Simulation summary

Crystal	Symmetry	System	Method	⁶⁹Ga quadrupolar coupling constant CQ [MHz]	Atomic spin population (Voronoi partitioning) [electrons]
wurtzite gallium nitride	P63mc	cadmium–sulfur defect pair (Cd_Ga–S_N), charge +1, spin 1/2, about C1 symmetry, nucleus: Ga with 4 N at 1.94 Å, 1.94 Å from the atom with the most spin	PBEsol on HSE06 geometries	6.39	0.000